Computed values

Q: What does ωB97M-V//ωB97X-D3(BJ) give for the dissociative attachment process e + BO(OH) → O⁻ + B(OH) in the gas phase (remark: not checked against measurements)?
A: The thermochemical threshold at 0 K is 6.16 eV.

Q: What does B2GP-PLYP-D3(BJ)//ωB97X-D3(BJ) give for the gas-phase dissociative ionization e⁻ + Ph → C6H4 (SMILES c1ccccc#1) + H⁺ + 2 e⁻ (parent molecule: phenyl radical) (remark: not checked against measurements)?
A: The thermochemical threshold at 0 K is 17.08 eV.

Q: What does ωB97M-V//ωB97X-D3(BJ) give for the gas-phase dissociative electron attachment e⁻ + 1,4-C6H4(NH2)2 → C6H7N2⁻ (SMILES [NH]c1ccc(N)cc1) + H (parent molecule: 1,4-diaminobenzene) (remark: not checked against measurements)?
A: The thermochemical threshold at 0 K is 2.49 eV.

Q: What does B2GP-PLYP-D3(BJ)//ωB97X-D3(BJ) give for the dissociative attachment process e + CHFBr2 → Br + CHFBr⁻ in the gas phase (remark: not checked against measurements)?
A: The thermochemical threshold at 0 K is 1.41 eV.